## Ta4IrZn3 intermetallic (Pmmm)
GGA-PBEsol results
density of states N(E) averaged over approximately EF ± 0.2 eV: 0.509 states/eV per atom
G_VRH: 75.33 GPa
Hill-averaged Young's modulus: 200.6 GPa
Poisson's ratio (Voigt–Reuss–Hill average): 0.332
polycrystalline longitudinal sound velocity: 4.483 km s⁻¹
speed of sound (shear waves, polycrystal): 2.250 km s⁻¹

## GaAl3N3As (P3m1)
r²SCAN results
density of states N(E) averaged over approximately EF ± 0.2 eV: 0.071 states/eV per atom

## SrNi2O6 (P-31m), on the lattice of SrPt2O6
rSCAN results
density of states N(E) averaged over approximately EF ± 0.2 eV: 0.950 states/eV per atom
spin polarization P close to the Fermi level: -99.99 %
maximum atom-resolved spin moment: 0.286 μ_B

## Co4Mg3Ge (P4/mmm), at 10 GPa
r²SCAN results
density of states N(E) averaged over approximately EF ± 0.2 eV: 0.396 states/eV per atom
spin polarization P close to the Fermi level: 24.93 %
maximum atom-resolved spin moment: 1.360 μ_B

## Pb2MnTe4 (lead manganese telluride) (R-3m)
v2-sregTM results
density of states N(E) averaged over approximately EF ± 0.2 eV: 0.483 states/eV per atom
spin polarization P close to the Fermi level: 55.54 %
maximum atom-resolved spin moment: 3.820 μ_B

## CrCu2Pd intermetallic (Fm-3m)
LDA (VWN) results
remark: not the ground state
density of states N(E) averaged over approximately EF ± 0.2 eV: 1.111 states/eV per atom
mean Fermi velocity ⟨vF⟩: 2.455 10⁵ m/s
spin polarization P close to the Fermi level: 51.34 %
maximum atom-resolved spin moment: 3.079 μ_B

## Pt5Zn3 intermetallic (Cmmm), [001] axis strained uniaxially by +2%
TM results
density of states N(E) averaged over approximately EF ± 0.2 eV: 0.520 states/eV per atom

## ZnZr4In5 (P4/mmm), on the lattice of MgZr4In5
r²SCAN results
density of states N(E) averaged over approximately EF ± 0.2 eV: 0.531 states/eV per atom

## AgAu2Pb (Cmc21), -1.5% biaxial strain in the (100) plane
N12 results
remark: doubtful
density of states N(E) averaged over approximately EF ± 0.2 eV: 0.380 states/eV per atom

## Cu3InSnBi intermetallic (R3), lattice parameters set to Au3InSnBi values
OFR2 results
remark: doubtful
density of states N(E) averaged over approximately EF ± 0.2 eV: 0.424 states/eV per atom

## Ag2AuSb4 (silver gold antimonide) (C2/m), under biaxial strain of +1% in the (001) plane, other dimensions fixed
r²SCAN results
remark: doubtful: a control may not isolate what it is meant to, or may not be quite as described
density of states N(E) averaged over approximately EF ± 0.2 eV: 0.484 states/eV per atom

## HfCoNiSi3 (hafnium cobalt nickel silicide) (R3m), (0001) plane strained biaxially by +1%
SCAN results
density of states N(E) averaged over approximately EF ± 0.2 eV: 0.334 states/eV per atom

## VPt3 intermetallic (Pm-3m), (001) plane strained biaxially by +2%
r²SCAN results
density of states N(E) averaged over approximately EF ± 0.2 eV: 0.924 states/eV per atom
spin polarization P close to the Fermi level: 55.99 %
maximum atom-resolved spin moment: 1.652 μ_B
strain-induced change in total energy: 11.33 meV per atom
average in-plane stress (tensile positive): 5.895 GPa
observed: unstrained VPt3 (phase not stated): ordered moment 1 μB (for V, 1.7 K, atomically ordered)

## Ag2Zn3In3 intermetallic (R32), lattice parameters set to Ag2Zn3Al3 values
LDA results
density of states N(E) averaged over approximately EF ± 0.2 eV: 0.133 states/eV per atom

## MoCo4Al5 intermetallic (P4/mmm)
LAK results
density of states N(E) averaged over approximately EF ± 0.2 eV: 0.472 states/eV per atom

## Ti5Pb4 intermetallic (I4/mmm), lattice parameters set to Ti5In4 values
r²SCAN results
density of states N(E) averaged over approximately EF ± 0.2 eV: 0.725 states/eV per atom
spin polarization P close to the Fermi level: -5.33 %
maximum atom-resolved spin moment: 0.544 μ_B